DFT results

At the DFT-r2SCAN level, a Ga atom (bonded to 5 O; to 4 O without the defect; 3.25 Å from the defect) at an O vacancy holding one H (charge -1; as H on metal; the missing O was bonded to 2 In and 1 Zn; nearest metals Zn at 1.4 Å, Ga at 1.5 Å, In at 2.4 Å, Zn at 2.9 Å and Zn at 3.5 Å) in melt-quenched amorphous InGaZnO<sub>4</sub> (quench rate 3 K/ps) (remark: such values missed their lab check; a learned potential made the glass; metals trap two of the electrons, and in HSE06 such forms are almost never as stable as charge +1) shows a NQCC C_Q for Ga-71 of 12.2 MHz and an asymmetry η<sub>Q</sub> of the quadrupole coupling tensor of 0.68.
According to DFT-r2SCAN, a Ga atom (bonded to 5 O; 2.60 Å from the defect) at an O vacancy (charge +2; the missing O was bonded to 1 In, 1 Ga and 1 Zn; nearest metals Zn at 1.7 Å, Ga at 2.0 Å, In at 2.3 Å, Ga at 2.6 Å and Ga at 2.8 Å) in amorphous In-Ga-Zn oxide (In:Ga:Zn = 1:3:2) (remark: such values missed their lab check; a learned potential made the glass) has a NQCC C_Q for Ga-71 of 17.9 MHz and an asymmetry η<sub>Q</sub> of the quadrupole coupling tensor of 0.74.